Computed values

HSE06 hybrid DFT run on C₁₄H₁₇NO₃ (No. 2) finished: theoretical least direct gap = 3.41 eV, theoretical band gap with spin-orbit coupling = 3.27 eV
r2SCAN meta-GGA run on intermetallic La₃Au₄Zn₄ (No. 71) finished: mean Bader charge (La) = 1.54 e, mean Bader charge (Au) = -1.26 e, mean Bader charge (Zn) = 0.10 e
r2SCAN+U run on sodium chromium plutonium oxide (NaCrPuO₆) (No. 15) finished: quadrupole coupling size (Cr) = 11.8 MHz, highest NQR line (Cr) = 6.26 MHz
r2SCAN+rVV10 shifted to the HSE06 gap run on C16H14N2S3 (P-1) finished: refractive index at 589 nm (at 43° from a) = 1.81, refractive index at 589 nm (at 35° from c) = 1.91, refractive index at 589 nm (at 32° from b) = 2.04